| crystal | symmetry | system | functional | result |
|---|---|---|---|---|
| NiTi$_{2}$ | I4/mcm | fixed Hf$_{2}$Ni cell | HSE06 | theoretical band gap 0.00 eV |
| InIr$_{2}$Sr$_{2}$Si | P4mm | - | r2SCAN | volume 24.4 Å³/atom |